Simulation summary

Calculations on the metal atom (of those within 4 Å) whose 1s level changes most at interstitial H (charge +1) in non-crystalline In–Ga–Zn oxide with [In]:[Ga]:[Zn] = 5:1:6 with LAK ΔSCF on r2SCAN geometries (remark: not checked against measurements; a learned potential made the glass; some sites aren't minima in HSE06; some sites include a lasting rearrangement of the glass) yield a scatter (1σ) of the core-level Zn 2p binding-energy shift (over 17 sites where that is Zn) of 0.33 eV.